{"formula": "YAgSe2", "sg": "P3m1", "xc": "r2SCANh", "calculated bandgap [eV]": 2.60}
{"formula": "Bi4As2S3", "sg": "P-3m1", "xc": "HSE06+D3", "calculated bandgap [eV]": 0.94}
{"formula": "GdPd2In", "sg": "Fm-3m", "case": "+2% biaxial strain in the (001) plane, other dimensions held", "xc": "HSE06 hybrid DFT", "calculated bandgap [eV]": 0.00}
{"formula": "HfSn2O6", "sg": "P-31m", "xc": "HSE06 hybrid DFT", "calculated bandgap [eV]": 4.86}
{"formula": "MgZnSeS", "sg": "P1", "case": "+2.4% biaxial strain parallel to (001), zero out-of-plane strain", "xc": "HSE06 hybrid DFT", "calculated bandgap [eV]": 2.77}
{"formula": "YRhPdIn", "sg": "F-43m", "xc": "PBEsol+DMFT", "calculated bandgap [eV]": 0.00}
{"formula": "ScAgTe2", "sg": "P-4m2", "xc": "r2SCAN+D3(BJ)", "calculated bandgap [eV]": 1.55}
{"formula": "RbInAsH", "sg": "P3m1", "xc": "HSE06 hybrid DFT", "calculated bandgap [eV]": 1.44}
{"formula": "Sc3AlN4", "sg": "Pm-3m", "case": "at a pressure of 10 GPa", "xc": "HSE06 hybrid DFT", "calculated bandgap [eV]": 1.35}
{"formula": "SrAu2Zn", "sg": "R-3m", "case": "lattice fixed to that of SrRh2Zn", "xc": "r2SCAN meta-GGA", "calculated bandgap [eV]": 0.00}
{"formula": "CaIn2SnO6", "sg": "R3", "xc": "r2SCAN meta-GGA", "calculated bandgap [eV]": 2.40}
{"formula": "MgHgTe2", "sg": "P3m1", "case": "at a pressure of 4 GPa", "xc": "HSEsol", "calculated bandgap [eV]": 1.17}
{"formula": "NbTa3Si2", "sg": "Fmm2", "case": "on the lattice of HfTa3Si2", "xc": "DFT (PBEsol)", "calculated bandgap [eV]": 0.00}
{"formula": "Ba4PoTe3", "sg": "Pm-3m", "case": "(001)-plane biaxial strain: +1.6%", "xc": "TASK", "calculated bandgap [eV]": 3.04}
{"formula": "Co7In", "sg": "Fm-3m", "case": "lattice fixed to that of Rh7In", "xc": "HSE06 hybrid DFT", "calculated bandgap [eV]": 0.00}
{"formula": "Li2Sc2Se3Te", "sg": "C2", "xc": "DD-PBE0", "calculated bandgap [eV]": 3.23}
{"formula": "ScSbO3", "sg": "C2/m", "xc": "mBJ", "calculated bandgap [eV]": 3.03}
{"formula": "YAl2Ge2", "sg": "P-3m1", "xc": "WC", "calculated bandgap [eV]": 0.00}
{"formula": "Ge2As2Te5", "sg": "P-3m1", "case": "-2.4% biaxial strain in the (10-10) plane, other dimensions held", "xc": "r2SCAN+rVV10", "calculated bandgap [eV]": 0.00}
{"formula": "Ga3AlAs2Sb2", "sg": "P3m1", "xc": "HSE06 hybrid DFT", "calculated bandgap [eV]": 0.23}
{"formula": "Cs2AgScCl6", "sg": "Fm-3m", "xc": "B3PW91", "calculated bandgap [eV]": 5.15}
{"formula": "Co2Si", "sg": "P63/mmc", "experiment": "Co2Si (Pnma): band gap = 0 eV (metallic, no gap)", "xc": "DFT (PBEsol)", "calculated bandgap [eV]": 0.00}
{"formula": "Ta5Pt", "sg": "Cmmm", "case": "on the lattice of V5Pt", "xc": "MVS", "calculated bandgap [eV]": 0.00}
{"formula": "ZrPbO4", "sg": "I41md", "xc": "GW (G0W0 from HSE06)", "calculated bandgap [eV]": 2.39}
{"formula": "ZnInGaSnN4", "sg": "Pm", "xc": "r2SCANh", "calculated bandgap [eV]": 0.52}
{"formula": "Ca2Ni", "sg": "I4/mcm", "case": "lattice fixed to that of Ca2Rh", "xc": "HISS+SOC", "calculated bandgap [eV]": 0.00}
{"formula": "Cd2Zn2SeTe3", "sg": "P-4m2", "xc": "HSE06 hybrid DFT", "calculated bandgap [eV]": 1.61}
{"formula": "YPd6Si", "sg": "P4/mmm", "xc": "HSE06 hybrid DFT", "calculated bandgap [eV]": 0.00}
{"formula": "SnZrCl6", "sg": "R-3", "case": "-0.8% strain applied along the [0001] axis", "xc": "HSE06 hybrid DFT", "calculated bandgap [eV]": 3.23}
{"formula": "trigonal AgC2N3", "sg": "P3121", "case": "+2.25% shear, axes [0001] and [11-20]", "xc": "HISS", "calculated bandgap [eV]": 5.03}
{"formula": "CdHg2BeS4", "sg": "Cm", "xc": "HSE06 hybrid DFT", "calculated bandgap [eV]": 1.56}
{"formula": "NiAgCu3", "sg": "Imm2", "case": "(001)-plane biaxial strain: +1.5%", "xc": "HSE06 hybrid DFT", "calculated bandgap [eV]": 0.00}